## diamond cubic Si (Fd-3m), Pt on Si's site next to Sb on Si's site, in its lowest form at each charge
DD-r²SCAN results
relaxation volume in charge state +1 with the Fermi level at the valence band maximum: 10.1 Å^3
relaxation volume at charge +1, Fermi level at the bottom of the conduction band: 7.4 Å^3
change in formation energy per unit tensile biaxial strain in the (001) plane for charge state +1 with the Fermi level at the valence band maximum: -79 meV/%
strain derivative of the defect formation energy for uniaxial stress along [110] (tensile strain positive), charge state +1, EF at the VBM, minimum over defect orientations: -98 meV/%
strain coefficient of the formation energy (tension positive) for uniaxial loading along [110] with free lateral relaxation, most positive over orientations, charge +1, Fermi level at EV: 24 meV/%

## m-HfO2, defect pair of a Ti substitutional on Hf and a N interstitial defect, spin-polarized, total moment 0 μB at charge state -1 and 1 μB at charge state -2, not the lowest-energy structure but a metastable one at charge state -2
DD-r²SCAN results
remark: one charge is never the lowest (negative U); such values missed their lab check
relaxation energy in charge state -1, from the equilibrium geometry of charge state -2: 1.14 eV
relaxation energy in charge state -2, from the equilibrium geometry of charge state -1: 1.07 eV

## one chlorine atom introduced into the amorphous W2C structure, mean of the per-cell values
r²SCAN on a learned potential's geometries results
remark: a learned potential made the glass; too high, as those sites weren't relaxed in DFT
median energy of its other sites above the most stable: 3.68 eV

## InCl2I···SiH2ClI product complex formed by gas-phase ligand exchange between InCl3 and SiH2I2, S = 0
ωB97X-D3(BJ) results
scissile In–Cl bond distance: 3.97 angstrom
In–Cl Mayer BO (bond cleaved in the reaction): 0.00
scissile Si–I bond distance: 4.02 angstrom
Si–I Mayer BO (bond cleaved in the reaction): 0.02
indium–iodine distance for the bond that the reaction forms: 2.61 angstrom
bond order (Mayer) of the In–I bond formed on going from reactants to products: 1.04

## tetragonal GeO2, Zn substitutional on Ge, charge +1, spin 3/2, about C2h symmetry, nucleus: O with 2 Ge at 1.86 Å and 1 Zn at 1.95 Å, 2.84 Å from the atom with the most spin, mean of 2 alike
PBEsol on HSE06 geometries results
remark: another electronic state than HSE06's; not a gapped ground state in this method
isotropic part of the ¹⁷O hyperfine tensor: -6.11 MHz
¹⁷O dipolar hyperfine coupling T (A∥ = a_iso + 2T): -3.16 MHz
¹⁷O CQ: 7.13 MHz
net spin within the atom's Voronoi cell: 0.112 electrons

## SiCH3 on δ-Ni2Si(100) in the b < a < c setting, Ni-terminated, precovered with Si (13.4 nm⁻²), 1.05 nm² surface supercell
r²SCAN+rVV10//rev-vdW-DF2 results
remark: the same calculation in rev-vdW-DF2 missed its lab check on clean surfaces
formation energy relative to CH4(g), SiH4(g) and H2(g): -0.26 eV
shift in adsorption energy vs. the clean surface (positive if weaker): 0.63 eV

## OH/H2O-terminated AlN(0001) (3:1, one adsorbate on each top Al atom), surface O atom (bonded to H and Al; accepting an H bond from O, donating an H bond to Cl; 0.1 Å below the adsorbate-free surface's top heavy atom) beside reacted SiH2Cl2 (split into ClH2Si (on O) and Cl (with no bond to the surface)), θ = 1.00 nm⁻²
r²SCAN+rVV10 results
remark: the slab has an unscreened polarization field; the surface is metastable, as it has a lower form; other products may be lower
bond length d(O-H): 0.96 angstrom
bond length d(O-Al): 1.74 angstrom
donated H-bond length (H···Cl): 2.28 angstrom
H···A hydrogen-bond length (accepted from O): 1.63 angstrom

## H_i close to the Si(001)–Si2N2O boundary, 0.1 Å deep in the amorphous Si2N2O measured from interface #2, number of bonds: 1 to N for charge +1 e, 1 to Si for charge -1 e
DFT (r2SCAN) results
remark: one site in one model; shallow levels aren't counted; its depth differs with its charge
equilibrium charge state at EF = E_VBM of Si: 1 e
q at EF = E_CBM of Si: -1 e

## Si-Si bond cleavage in Si(OH)3-SiH2F (a cluster model of silicon) by OH⁻ in aqueous solution, 3 additional explicit water molecules, 1 M etchant, associative mechanism
LC-ωPBE-D3(BJ)/SMD//B3LYP-D4 results
remark: this method missed its lab check
relative Gibbs energy of the post-reaction complex (25 °C, separated reactants as zero): -123.4 kJ mol⁻¹

## wet-etch step in which H3PO4 in water breaks the Ge-O bond of Ge(OH)3-OSiH3 (cluster model of the oxide formed on SiGe), with 1 more explicit water and 1 M etchant, adduct-forming associative path
r²SCAN-D4/SMD//B3LYP-D4 results
remark: this method missed its lab check; the change with temperature is unreliable
decadic logarithm of the Eyring–Polanyi rate per bond in s⁻¹ at 80 °C with etchant at 1 mol dm⁻³: 6.1
decadic logarithm of the Eyring–Polanyi rate per bond in s⁻¹ at 160 °C with etchant at 1 mol dm⁻³: 5.5

## H3PO4 attack on a Si(OSiH3)F2-OSiH3 cluster representing SiO2 with Si–O bond rupture in aqueous medium, with 1 more explicit water and 1 M etchant, adduct-forming associative path
r²SCAN-D4/SMD//B3LYP-D4 results
remark: this method missed its lab check
G_rel of the reactant complex (RC) at 25 °C, with the infinitely separated reactants set to zero: 25.8 kJ mol⁻¹
Gibbs free energy of the first transition state (Si-O bond formation) relative to the separated reactants at 25 °C: 36.3 kJ mol⁻¹
Gibbs free energy of the intermediate (adduct) relative to the separated reactants at 25 °C: 27.5 kJ mol⁻¹
Gibbs free energy ΔG at 25 °C of the second transition state, in which the Si–O bond breaks and H is transferred, referenced to infinitely separated reactants: 46.0 kJ mol⁻¹
relative Gibbs energy of the post-reaction complex (25 °C, separated reactants as zero): 32.8 kJ mol⁻¹

## cubic Y2O3 (Ia-3), Ca on Y's site next to a vacancy of O, charge 0, spin 1/2, on the Y site with 6 O at a mean 2.28 Å, about C1 symmetry, nucleus: Y with 5 O at 2.20 to 2.31 Å, 4.24 Å from the atom with the most spin
PBEsol on HSE06 geometries results
remark: the isotropic part lacks core polarization
isotropic part of the ⁸⁹Y hyperfine tensor: -74.9 MHz
axial component b of the ⁸⁹Y hyperfine tensor (where A∥ = a + 2b): -4.44 MHz

## second transition state in the aqueous cleavage of the Ge-O bond of GeH(GeH3)2-OH (a cluster model of germanium) by OH⁻, 3 further explicit waters, etchant at 1 mol/L, associative path; at this point: Ge-O breaks and H transfer
ωB97M-V/SMD//B3LYP-D4 results
Wiberg bond index of the Ge–O bond to the leaving group: 0.11
intrinsic atomic orbital partial charge on the central germanium atom: 0.57 e
IAO charge on the leaving O: -0.85 e

## the transition state of the gas-phase protolysis Ti(N(CH3)2)3Cp + HCOOH → Ti(N(CH3)2)2(HCOO)Cp + HN(CH3)2, singlet path, step 2 of 2
ωB97X-D3(BJ) results
hydrogen–nitrogen distance for the bond that the reaction forms: 1.05 angstrom
bond order (Mayer) of the H–N bond formed on going from reactants to products: 0.81

## Ge-H bond oxidation by H2O2 in water (SiGe cluster model Ge(SiH3)2(OH)-H), 3 more waters included explicitly, 1 mol dm⁻³ etchant, oxidation proceeds stepwise
PBE0-D3(BJ)/SMD//B3LYP-D4 results
remark: this method missed its lab check; the change with temperature is unreliable; ωB97M-V's barriers for Ge and SiGe are far above those from measured etch rates
decadic logarithm of the Eyring–Polanyi rate per bond in s⁻¹ at 80 °C with etchant at 1 mol dm⁻³: -9.6

## zinc blende CSi, defect pair of a P substitutional on Si and the Si vacancy, 3C polytype, charge -1, spin 1, about Cs symmetry, nucleus: C with 3 Si at 1.82 to 1.83 Å, 3.32 Å from the atom with the most spin
PBEsol on HSE06 geometries results
¹³C isotropic hyperfine parameter a_iso: 52.5 MHz
b(¹³C) (where A∥ = a + 2b): 19.9 MHz
net spin within the atom's Voronoi cell: 0.470 electrons

## h-BN (P63/mmc), Be on B's site next to interstitial H, at the measured lattice, charge 0, atom: N with 2 B at 1.40 to 1.41 Å and 1 Be at 1.54 Å, 1.5 Å from the defect
PBEsol ΔSCF on r²SCAN geometries results
remark: such values missed their lab check
N 1s core-level binding energy shift from the defect-free crystal: -1.34 eV

## interstitial B at the coincidence interface of Si-terminated CoSi2(111) with Ta-terminated WC-type TaN(0001), most stable interstitial site, one solute atom per 0.86 nm², matched at 7:12 surface cells, rotated by 10.9°, TaN strained by -2.2% and -2.2%
DFT (r2SCAN) results
remark: not checked against measurements; an idealized interface, with no sites tried inside the TaN; it's nearly two separate defects in one place
segregation energy from its most stable form, which pushes one Co off its site into an interstice, in bulk CoSi2 (negative if bound): -1.02 eV

## amorphous 1:1:2 indium-gallium-zinc oxide, O atom (bonded to 1 In and 2 Zn; to 1 In and 3 Zn without the defect; 1.52 Å from the defect) at interstitial H (charge +1; as a hydroxyl; nearest metals Zn at 2.4 Å, Zn at 2.4 Å, Zn at 2.5 Å, In at 2.7 Å and Zn at 2.8 Å)
LAK on r²SCAN geometries results
remark: such values missed their lab check; a learned potential made the glass; includes a lasting rearrangement of the glass
C_Q(¹⁷O): 2.50 MHz

## isolated titanium adatom on the (0001) surface of cobalt subjected to 1.5% tensile biaxial strain
transition-state theory on RPBE results
remark: not checked against measurements
adatom hop rate per path along the easy diffusion direction at 25 °C: 1.7e+09 s⁻¹
adatom hop rate per path along the easy diffusion direction at 100 °C: 7.8e+09 s⁻¹
adatom hop rate per path along the easy diffusion direction at 250 °C: 4.3e+10 s⁻¹
adatom hop rate per path along the easy diffusion direction at 400 °C: 1.1e+11 s⁻¹

## a 5-atom Au cluster on β-Si3N4(10-10) with 4.5 NH2 and 4.5 NH per nm², lowest form found, unreacted with the surface
rev-vdW-DF2 results
remark: the same calculation in r2SCAN+rVV10 missed its lab check
formation energy per atom with respect to bulk metal: 0.99 eV
mean adsorption energy per atom relative to free atoms (positive = exothermic): 2.38 eV
fragmentation energy into adsorbed clusters of 3 and 2 atoms: 0.19 eV

## α-quartz O2Si (#154), defect pair of a S substitutional on O and a Sn substitutional on Si, q = -1, S = 1/2, approximately C1 symmetry
PBEsol on HSE06 geometries results
total net spin on oxygen atoms: 0.34 electrons
total net spin on sulfur atoms: 0.28 electrons
total net spin on silicon atoms: 0.02 electrons
total net spin on tin atoms: 0.36 electrons

## amorphous oxide of Ga and Zn in the atomic ratio 1:5, 12 Ga atoms, defect-free, melt-quenched sample 7
r²SCAN with semicore states results
remark: such values missed their lab check; a learned potential made the glass
⁷¹Ga C_Q magnitude averaged over all sites: 16.9 MHz
mean gallium-71 quadrupolar coupling magnitude C_Q for the 11 atoms with 4 oxygen nearest neighbours: 17.0 MHz

## Ag substituting for Al at the Σ5 (310)[001] symmetric tilt grain boundary in θ-CuAl2, with 2.2 solute atoms per square nanometre
r²SCAN + Landauer transport results
remark: this method missed its lab check on pure metals' clean boundaries; may include another fault beside the boundary; may not be converged
solute-induced increase in specific grain boundary resistance: 0.117 fΩ m²
specific resistance (resistance × area): 0.619 fΩ m²
R̄: 36.4 %
Landauer conductance per unit area: 0.5882 ×10¹⁵ S/m²

## 6-cation-layer brookite TiO2(010) slab in vacuum, hkl in the 9.2 × 5.4 × 5.1 Å cell setting, 2 H2O/47 Å² adsorbed on each face
r²SCAN+rVV10 results
remark: not checked against measurements
σ_surf along the 5.12 Å cell vector (tension-positive convention): -0.24 N/m
tension-positive surface stress at right angles to the cell's 5.12 Å side: -0.63 N/m
surface shear stress magnitude along the 5.12 Å cell vector: 0.04 N/m

## CTa (#225), vacancy-mediated migration of Os, Ta-site substitutional–vacancy pair, vacancy also on the Ta site
optB86b-vdW on r²SCAN geometries results
remark: not checked against measurements
binding energy of the solute–vacancy pair (positive values mean binding): 0.29 eV

## Ag (#225), Ca substitutional
RPBE on r²SCAN geometries results
remark: not checked against measurements
heat of solution of Ca from bulk calcium: -0.54 eV

## 2H-WSe2 (space group P63/mmc) with Br replacing 1.56% of the Se atoms (5.0×10²⁰ cm⁻³), bulk layered solid, periodic dopant array in the neutral charge state, lattice constrained to that of the undoped solid (r2SCAN+rVV10)
r²SCAN+rVV10 results
remark: not checked against measurements
mean stress-free linear lattice strain: -0.054 %
Δc/c upon cell relaxation: -0.051 %
relative linear expansion perpendicular to c expected on cell optimization: -0.055 %
dopant lattice expansion coefficient β = (Δa/a)/N: -1.06 Å^3
calculated strain-induced band-gap shift (dopant lattice strain only): -0.002 eV

## calcium- and zirconium-codoped wurtzite GaN, with 8.33% and 8.33% of cation sites occupied, respectively, (0001) film, εxx = εyy = 0%, single SQS cell (Ga40Ca4Zr4N48), lowest unconstrained switching pathway found, 48 f.u. switched
DFT (LDA) results
remark: not checked against measurements
ferroelectric switching barrier: 92.8 meV per formula unit

## low-density amorphous InGaZnO4 (4.75 g/cm³), O atom (neighbours Ga at 1.82 Å (which has 4 O), Ga at 1.88 Å (4 O), In at 2.22 Å (4 O); 4.44 Å from the defect) at interstitial H (charge 0; as a hydroxyl; nearest metals Ga at 2.4 Å, Zn at 2.6 Å, In at 2.7 Å, Ga at 3.2 Å and Zn at 3.2 Å)
HSE06 on r²SCAN geometries results
remark: a learned potential made the glass; it may ionize in a larger cell
s-orbital spin population in the atom's PAW sphere: 0.009 electrons
np↑ − np↓ within the atomic PAW sphere: 0.030 electrons

## RuO2 (110) surface, no adsorbates, etch step *OH + *OH → *O + H2O(g) (H2O forming from OH and a neighbouring OH; once the site has reacted with 2 HBr), surface unit cell of 1.18 nm²
rev-vdW-DF2//r²SCAN+rVV10 results
remark: not checked against measurements; a better way to the gas may need less; its electronic state is in doubt; r2SCAN+rVV10's magnetism here may be an artefact
energy change on desorption of the gaseous product: 1.82 eV

## bare, distorted (100) surface of cubic TaN, surface Ta atom (bonded to 5 N, and to Cl of the adsorbate; 0.6 Å below the adsorbate-free surface's top heavy atom; one of 3 alike) beside intact adsorbed SiCl4, θ = 0.65 nm⁻²
PBEsol ΔSCF on r²SCAN+rVV10 geometries results
remark: its lab check passed, but had no case like this; the thin slab distorts; the surface is metastable, as it has a lower form; partly dissociated, with a bond stretched by over 18%; the slab is probably too thin, so it may be 0.4 eV off; at best metastable, as a reacted form is lower
Ta 4f7/2 relative binding energy (substrate line set to zero): -0.16 eV